r2SCAN+SOC predicts that a (101) slab of tetragonal Cu₂SiSe₄ in I4̄2m (18.9 Å film) has a theoretical band gap of 0.00 eV. HSE12s predicts that a (110) slab of tetragonal Y₄Au₃Zn in P4/mmm (12.6 Å film) has a theoretical band gap of 0.00 eV. PBEsol gives a (010) slab of monoclinic CsTlF₂ in C2/m (8.3 Å film) a theoretical band gap of 3.78 eV. HSE06 gives a (100) slab of tetragonal Sr₂CuCrO₃S in P4/nmm (3.9 Å film) a theoretical band gap of 1.01 eV. optB86b-vdW predicts that Mg3SnSSe3 in Cm has a theoretical band gap of 0.93 eV. r2SCAN+D3(BJ)-ATM+SOC predicts that a (111) slab of cubic Mg₆In₂N in Fm3̄m (10.2 Å film) has a theoretical band gap of 0.00 eV. HSE06 gives orthorhombic SrLaAu₃ in Cmcm a theoretical band gap of 0.00 eV. HSE06 predicts that tetragonal Rb₂MgCl₂Br₂ in I4/mmm has a theoretical band gap of 5.53 eV.